Calculated properties

Ca<sub>2</sub>SF<sub>2</sub> (P-3m1), shear strain of +3% between the [0001] and [1-100] directions | AM05 | energy relative to the unstrained cell 2.383 meV/atom | shear stress 1.467 GPa
Al<sub>5</sub>P<sub>2</sub>As<sub>2</sub>Bi (R3m), (0001) in-plane biaxial strain of -1.5%, no out-of-plane cell relaxation | GFN1-xTB (tight binding) | energy relative to the unstrained cell 4.705 meV/atom | mean in-plane stress, positive in tension -2.131 GPa
Föppl-structure LiO, (10-10) plane strained biaxially by +0.8% | PBEsol | energy relative to the unstrained cell 0.481 meV/atom | mean in-plane stress, positive in tension 1.343 GPa
Ba<sub>3</sub>MoO<sub>6</sub> (C2/m), (001) in-plane biaxial strain of +1.5%, no out-of-plane cell relaxation | SevenNet-l3i5 (machine-learned potential) | energy relative to the unstrained cell 4.462 meV/atom | mean in-plane stress, positive in tension 2.610 GPa
SnCdTe<sub>2</sub> (P3m1), (0001) plane strained biaxially by +3% | LDA | energy relative to the unstrained cell 9.897 meV/atom | mean in-plane stress, positive in tension 1.521 GPa
Cs2PoI6 (I4/m), +3% biaxial strain in the (001) plane | PBEsol | energy relative to the unstrained cell 2.466 meV/atom | mean in-plane stress, positive in tension 0.304 GPa
LaCu<sub>2</sub>BiO<sub>2</sub>Se<sub>2</sub> (P4mm), (100) in-plane biaxial strain of +1.5%, no out-of-plane cell relaxation | r2SCAN+D3(BJ) | energy relative to the unstrained cell 4.649 meV/atom | mean in-plane stress, positive in tension 2.755 GPa
Ga3AlP2Sb2 (Cmm2), +4.5% uniaxial strain along [001] | BLYP | energy relative to the unstrained cell 11.38 meV/atom | uniaxial stress, positive in tension 3.041 GPa
B<sub>2</sub>PSb (P-4m2), shear strain of +3.38% between the [110] and [001] directions | r2SCAN+D4 | energy relative to the unstrained cell 7.109 meV/atom | shear stress 4.651 GPa
CsKCd2SPo2 (Cm), +3.6% biaxial strain in the (001) plane, other dimensions held | r2SCAN | energy relative to the unstrained cell 11.83 meV/atom | mean in-plane stress, positive in tension 1.274 GPa
rhombohedral Zn2HgBeS4 (No. 160), uniaxial strain ε = -1.5% along [1-100] | PBEsol | energy relative to the unstrained cell 1.053 meV/atom | uniaxial stress, positive in tension -1.158 GPa
D03-ordered Fe<sub>3</sub>Al, (111) plane strained biaxially by +3.6% | PET-OMat-S (machine-learned potential) | energy relative to the unstrained cell 29.45 meV/atom | mean in-plane stress, positive in tension 10.51 GPa
pyrophyllite dehydroxylate (Al<sub>2</sub>Si<sub>4</sub>O<sub>11</sub>), +1.5% axial strain in the [010] direction | r2SCAN+D3(BJ) | energy relative to the unstrained cell 1.517 meV/atom | uniaxial stress, positive in tension 2.568 GPa
Zn<sub>2</sub>Ga<sub>2</sub>O<sub>5</sub> (R3m), (10-10) plane strained biaxially by -3% | r2SCAN | energy relative to the unstrained cell 14.27 meV/atom | mean in-plane stress, positive in tension -6.966 GPa
FrInO<sub>2</sub> (I-42d), -1% axial strain in the [100] direction | PET-MAD-S 1.6 (machine-learned potential) | energy relative to the unstrained cell 0.326 meV/atom | uniaxial stress, positive in tension -0.509 GPa
ZrNi6Al (P4/mmm), -3% biaxial strain in the (110) plane | EAM (force field) | energy relative to the unstrained cell 16.57 meV/atom | mean in-plane stress, positive in tension -7.265 GPa
Pb<sub>5</sub>Se<sub>4</sub>Te (C2/m), -0.75% axial strain in the [001] direction | GFN1-xTB (tight binding) | energy relative to the unstrained cell 0.238 meV/atom | uniaxial stress, positive in tension -0.373 GPa
Ba2CN2Br2 (C2/m), -1% biaxial strain in the (001) plane | PBEsol | energy relative to the unstrained cell 0.713 meV/atom | mean in-plane stress, positive in tension -0.447 GPa
PdTeO<sub>3</sub> (P2<sub>1</sub>/m), (001) in-plane biaxial strain of +1%, no out-of-plane cell relaxation | r2SCAN+rVV10 | energy relative to the unstrained cell 0.819 meV/atom | mean in-plane stress, positive in tension 0.846 GPa
Al<sub>3</sub>As<sub>2</sub>Sb (I-4m2), (110) in-plane biaxial strain of +2.25%, no out-of-plane cell relaxation | PBEsol | energy relative to the unstrained cell 10.82 meV/atom | mean in-plane stress, positive in tension 2.981 GPa
Cd<sub>3</sub>SnSe<sub>4</sub> (I-42m), -2% axial strain in the [100] direction | r2SCAN+D3(BJ) | energy relative to the unstrained cell 0.536 meV/atom | uniaxial stress, positive in tension -0.267 GPa
rock-salt InAs, -4.5% [110] uniaxial strain, lateral dimensions fixed | GFN1-xTB (tight binding) | energy relative to the unstrained cell 17.97 meV/atom | uniaxial stress, positive in tension -7.045 GPa
CsRbOsO<sub>2</sub>F<sub>4</sub> (Cm), (001) plane strained biaxially by -1.5% | PBEsol | energy relative to the unstrained cell 1.274 meV/atom | mean in-plane stress, positive in tension -0.781 GPa
Sr<sub>2</sub>Ru<sub>4</sub>Ge<sub>2</sub>AsP (Amm2), (100) plane strained biaxially by +1% | MACE-MPA-0 (machine-learned potential) | energy relative to the unstrained cell 1.895 meV/atom | mean in-plane stress, positive in tension 1.528 GPa